Calculated properties

[SCAN] lacunar spinel Ti4GaS8, Br incorporated on the S sublattice (3-fold site), 12.5% Br: density of states within about 0.4 eV of the Fermi level = 0.665 states/eV per atom
[DFT (r2SCAN)] ZnWO4 (P2/c), As substituting for W, 1 in 4 (remark: doubtful): substitution energy = 6.43 eV
[vdW-DF-cx] ordered Sr0.25Ca0.75ZnO2 (Pm) (remark: doubtful: it includes the strain energy of another functional's geometry): formation energy = -2.41 eV per atom
[DFT (PBEsol)] BaCa3Zn4Sn4 (Cm) (remark: doubtful: the cell and its end members may not have kept one structure): energy of mixing from CaZnSn and BaZnSn in the P63mc structure = 26.99 meV/atom
[DFT (PBEsol)] Ti2As, (001) film, about 14 Å thick, with Nb for the outermost Ti: calculated band gap = 0.00 eV
[hybrid DFT (HSE06)] Mg4RhNi (I422), (100) surface, 12.4 Å film: work function = 3.42 eV
[optB88-vdW] Au5Sn (R32): density of states within about 0.4 eV of the Fermi level = 0.282 states/eV per atom
[hybrid DFT (HSE06)] FrCdI3(001) (C2/m), 18.2 Å film: ionization potential = 6.61 eV